DFT results

ZrTiSi2(100) (Pmn2_1) (5.5 Å thick film) was studied in LDA, where its density of electronic states g(E) within roughly 0.2 eV on either side of the Fermi level equals 0.554 states/eV per atom.
Within PBE, MoRu(11-20) (P-6m2) (6.8 Å thick film) is found to have a density of electronic states g(E) within roughly 0.2 eV on either side of the Fermi level of 1.188 states/eV per atom.
Within PBE, hcp Ir (P63/mmc) is found to have a density of electronic states g(E) within roughly 0.2 eV on either side of the Fermi level of 1.230 states/eV per atom and a Fermi velocity averaged over the Fermi surface of 5.099 10⁵ m/s.
copper(111) (Fm-3m) (4.1 Å thick film) was studied in LDA, where its density of electronic states g(E) within roughly 0.2 eV on either side of the Fermi level equals 0.347 states/eV per atom.